First-principles data

Within harmonic transition-state theory on RPBE//rev-vdW-DF2, the bond-breaking step NH3* → NH2* + hydrogen adatom on rhodium (111) with a preadsorbed CH2CHCH2 density of 3.0 nm⁻² (A = 1.01 nm²) is found to have a log10(k_1/s⁻¹), forward step, T = 200 °C of 2.0, a log10(k_1/s⁻¹), forward step, T = 300 °C of 4.1, a log10(k_1/s⁻¹), forward step, T = 400 °C of 5.5, a log10 of the reverse rate coefficient in s⁻¹ per surface site at 300 °C, for unit coverages of the reacting species of 4.9 and a log10 γ (reaction probability per gas-phase collision with the surface, no blocking by the layer, 300 °C) of -12.7. the reaction Ru(PhEt)(chd)* → Ru(cyclo[CH2CHCHCHCHCH])(PhEt)* + H* on Ru(10-15) (PhEt: ethylbenzene, chd: 1,3-cyclohexadiene) was studied in harmonic transition-state theory on rev-vdW-DF2 (remark: this method missed its lab check on barriers; a bond is so stretched that an adsorbate may be little more than its pieces), where its log10(k_1/s⁻¹), forward step, T = 200 °C equals 11.1, its log10(k_1/s⁻¹), forward step, T = 300 °C equals 11.5 and its log10(k_1/s⁻¹), forward step, T = 400 °C equals 11.7. Within harmonic transition-state theory on RPBE//rev-vdW-DF2, the elementary step AlH* → Al* + H* on Al/Sc-terminated Al3Sc(111) is found to have a log10(k_1/s⁻¹), forward step, T = 200 °C of 8.9, a log10(k_1/s⁻¹), forward step, T = 300 °C of 9.6, a log10(k_1/s⁻¹), forward step, T = 400 °C of 10.1 and a log10 of the reverse rate coefficient in s⁻¹ per surface site at 300 °C, for unit coverages of the reacting species of 8.1. Within harmonic transition-state theory on RPBE//rev-vdW-DF2, the reaction SiClF2* → SiClF* + F* on Si-terminated IrSi(011) (axes b < a < c) is found to have a log10(k_1/s⁻¹), forward step, T = 200 °C of 8.9, a log10(k_1/s⁻¹), forward step, T = 300 °C of 9.5, a log10(k_1/s⁻¹), forward step, T = 400 °C of 9.9 and a log10 of the reverse rate coefficient in s⁻¹ per surface site at 300 °C, for unit coverages of the reacting species of 5.1. the reaction Ir(hfac)* → Ir(CF3C(O)CC(CF3)O)* + H* on Ir(111) (hfac: hexafluoroacetylacetonate) was studied in harmonic transition-state theory on rev-vdW-DF2 (remark: this method missed its lab check on barriers), where its log10(k_1/s⁻¹), forward step, T = 200 °C equals 1.0, its log10(k_1/s⁻¹), forward step, T = 300 °C equals 2.9, its log10(k_1/s⁻¹), forward step, T = 400 °C equals 4.4 and its log10 of the reverse rate coefficient in s⁻¹ per surface site at 300 °C, for unit coverages of the reacting species equals 2.5. Within harmonic transition-state theory on r2SCAN+rVV10//rev-vdW-DF2, the reaction Al(EtCp)* → Al* + (EtCp)* on Al/Ni-terminated NiAl(110) (remark: the same calculation in rev-vdW-DF2 missed its lab check on barriers) is found to have a log10(k_1/s⁻¹), forward step, T = 200 °C of -8.4, a log10(k_1/s⁻¹), forward step, T = 300 °C of -4.7, a log10(k_1/s⁻¹), forward step, T = 400 °C of -2.0, a log10 of the reverse rate coefficient in s⁻¹ per surface site at 300 °C, for unit coverages of the reacting species of 7.7 and a log10 of the reactive uptake coefficient per gas-surface collision at T = 300 °C of 0.0. the surface reaction Cu(acac)2(ads) + O(ads) → Cu(CH3C(O)CHC(CH2)O)(acac)(ads) + OH(ads) on Cu(111) (acac: acetylacetonate) was studied in harmonic transition-state theory on r2SCAN+rVV10//rev-vdW-DF2 (remark: the same calculation in rev-vdW-DF2 missed its lab check on barriers; the barrier may be too low, as DFT didn't follow the whole path; a lower minimum lies just before the saddle), where its log10 of the forward rate coefficient in s⁻¹ per surface site at 200 °C, for unit coverages of the reactants equals 9.3, its log10 of the forward rate coefficient in s⁻¹ per surface site at 300 °C, for unit coverages of the reactants equals 9.7 and its log10 of the forward rate coefficient in s⁻¹ per surface site at 400 °C, for unit coverages of the reactants equals 10.1. the reaction Cu(hfac)2* → Cu(hfac)* + hfac* on Al-terminated θ-CuAl2(001) precovered with 2.7 C2H5 per nm² (1.83 nm² cell, hfac: hexafluoroacetylacetonate) was studied in harmonic transition-state theory on r2SCAN+rVV10//rev-vdW-DF2 (remark: the same calculation in rev-vdW-DF2 missed its lab check on clean surfaces' barriers; the surface itself rearranges; it may split as it lands; DFT didn't follow the whole path; may be too fast, as any rise to the separated fragments isn't counted), where its log10(k_1/s⁻¹), forward step, T = 200 °C equals 7.8, its log10(k_1/s⁻¹), forward step, T = 300 °C equals 8.7 and its log10(k_1/s⁻¹), forward step, T = 400 °C equals 9.3.